- clean (0001)-oriented α-Al₂O₃ surface, surface O atom (bonded to 3 Al, and to Al of the adsorbate; 0.1 Å below the adsorbate-free surface's top heavy atom; one of 3 alike) beside intact adsorbed Al(NMe2)3, coverage = 0.73/nm2: r2SCAN+rVV10 (remark: partly dissociated, with a bond stretched by over 18%) distance from O to its nearest bonded Al neighbour 1.80 Å, d_max(O–Al) 2.00 Å, surface–adsorbate O–Al bond length 1.97 Å